* Mg3Pt3Al2 [Immm]: LDA theoretical band gap 0.0 eV